compound, space group, case, theory, lattice constant a [Å], b-axis lattice constant [Å], lattice parameter c [Å], theoretical density [g cm⁻³], mean NN distance [Å], smallest first-neighbour distance of nitrogen [Å]
GeSiN₂O, "Cm, #8", (001) in-plane biaxial strain of +0.5%, r2SCAN, 10.22, 2.993, 4.765, 3.716, 1.699, 1.734